Simulation summary

[DFT (r2SCAN)] Mo9Se11 in P63/m, dilute Sn solute (remark: it replaces Se): heat of solution ΔH_sol at the solubility limit = 0.57 eV, solute-induced volume change = 1.6 Å³ per solute atom
[r2SCAN+rVV10] chalcopyrite CdSnP2 in I-42d, (101) surface, ending in half a plane of P over Cd, P and Sn: average surface energy of the two slab faces = 0.86 J/m², energy of the lowest unoccupied surface state below the CBM = 0.33 eV, mean direction-averaged surface stress (tensile positive) = 1.9 N/m
[hybrid DFT (HSE06)] ZB indium(III) phosphide, tin substitutional on indium (SnIn) (remark: shallow levels aren't counted): only stable charge state = 1 e
[DFT (r2SCAN)] VAu4 in I4/m, (121) face, VAu4 termination above VAu4: outward relaxation of surface Au atoms relative to the slab center = 0.06 angstrom, outward relaxation of surface V atoms relative to the slab center = -0.09 angstrom